{"formula": "Nb3SCl7", "sg": "P3m1", "xc": "HSE06", "calculated E_gap [eV]": 1.73}
{"formula": "Rb7CuAu4O2", "sg": "Immm", "xc": "r2SCAN", "mean atomic volume [Å³/atom]": 30.7}
{"formula": "Sr2IrAgC", "sg": "P4/mmm", "xc": "r2SCAN", "electric field gradient Vzz at Sr [×10²¹ V/m²]": -12.9, "asymmetry parameter of the electric field gradient at Sr": 0.17, "absolute value of the nuclear quadrupole coupling constant of strontium [MHz]": 94.8, "highest-frequency Sr NQR line [MHz]": 15.8, "electric field gradient Vzz at Ag [×10²¹ V/m²]": -1.90, "asymmetry parameter of the electric field gradient at Ag": 0.00}
{"formula": "LiPb2US5", "sg": "Cmc2_1", "xc": "r2SCAN+rVV10", "mean atomic volume [Å³/atom]": 24.1}
{"formula": "Li6CrO5Br", "sg": "I-4m2", "xc": "r2SCAN+U shifted to the HSE06 gap", "refractive index at 589 nm (E ⊥ c)": 1.86, "real part of the refractive index for E ∥ c at 589 nm": 1.85}
{"formula": "Ca4PtGa3", "sg": "Pmm2", "xc": "r2SCAN", "wavelength of the reflectance dip [nm]": 490, "reflectivity at the bottom of the spectral dip [%]": 43}
{"formula": "HgIn4P4S", "sg": "R3m", "xc": "GW (G₀W₀@r2SCAN)", "calculated E_gap [eV]": 1.18}
{"formula": "SrPtAu2In", "sg": "Imm2", "xc": "r2SCAN", "interband ε2 at 3 eV": 7.9, "interband ε2 at 5 eV": 5.0}